r2SCAN meta-GGA predicts that monoclinic CaYb(CN2)Cl2 (space group Cm, no. 8) has a mean Bader basin volume (Ca) of 13.0 Å³, a mean Bader basin volume (Yb) of 15.9 Å³, a mean Bader basin volume (C) of 6.0 Å³, a mean Bader basin volume (N) of 16.7 Å³ and a mean Bader basin volume (Cl) of 29.3 Å³.
r2SCAN meta-GGA predicts that Sc2MgHg (space group Fm-3m) has a mean Bader basin volume (Sc) of 14.2 Å³, a mean Bader basin volume (Mg) of 16.1 Å³ and a mean Bader basin volume (Hg) of 42.8 Å³.
r2SCAN meta-GGA predicts that orthorhombic La4AgAu3 (space group Pmm2, no. 25) has a mean Bader basin volume (La) of 24.4 Å³, a mean Bader basin volume (Ag) of 29.8 Å³ and a mean Bader basin volume (Au) of 32.1 Å³.
r2SCAN meta-GGA gives orthorhombic Ti2Si (space group Pnma, no. 62) a mean Bader basin volume (Ti) of 11.8 Å³ and a mean Bader basin volume (Si) of 22.0 Å³.
r2SCAN meta-GGA predicts that orthorhombic YbAuAl (space group Pnma, no. 62) has a mean Bader basin volume (Yb) of 16.5 Å³, a mean Bader basin volume (Au) of 33.8 Å³ and a mean Bader basin volume (Al) of 11.6 Å³.
r2SCAN meta-GGA predicts that hexagonal Mo2N (space group P63/mmc, no. 194) has a mean Bader basin volume (Mo) of 13.6 Å³ and a mean Bader basin volume (N) of 8.9 Å³.
r2SCAN meta-GGA gives monoclinic LaVN2 (space group C2, no. 5) a mean Bader basin volume (La) of 20.5 Å³, a mean Bader basin volume (V) of 11.0 Å³ and a mean Bader basin volume (N) of 14.4 Å³.
r2SCAN+rVV10 predicts that monoclinic BaAgInSe3 (space group P21/m, no. 11) has a mean Bader basin volume (Ag) of 18.9 Å³, a mean Bader basin volume (Ba) of 27.1 Å³, a mean Bader basin volume (In) of 17.1 Å³ and a mean Bader basin volume (Se) of 32.1 Å³.